Simulation summary

According to r2SCAN+rVV10, a surface Al atom (bonded to 8 Al, and to O of the adsorbate; level with the adsorbate-free surface's top heavy atom; one of 2 alike) beside the adsorbed product of the step OMe* → O* + CH3* (earlier: OMe is adsorbed alone) on bare Al(111) surface (coverage = 0.91/nm2) (remark: the product may have lower forms) has a shortest Al–Al bond length of 2.79 Å, an Al-Al bond length (max) of 2.89 Å and a r(Al_surf–O_ads) of 1.83 Å.